Computed values

DFT-r2SCAN gives a Ge_Al center (next to 3 Al and 11 Li) in Li5Al4 (space group C2/m) (site fraction 1/32) a density of states within about 0.4 eV of the Fermi level of 0.141 states/eV per atom. DFT-PBE predicts that Ti2TaWSi4 (space group Pmm2) has a density of states within about 0.4 eV of the Fermi level of 0.483 states/eV per atom. optB88-vdW gives 1T-tantalum disulphide a density of states within about 0.4 eV of the Fermi level of 0.440 states/eV per atom. DFT-PBEsol predicts that Ta3Nb3Fe7 (space group R3m) has a density of states within about 0.4 eV of the Fermi level of 1.136 states/eV per atom, a spin polarisation near the Fermi level of -6.98 %, a largest spin moment on one atom of 1.281 μB and an energy of mixing from Ta6Fe7 and Nb6Fe7 in the R-3m structure of 1.332 meV/atom.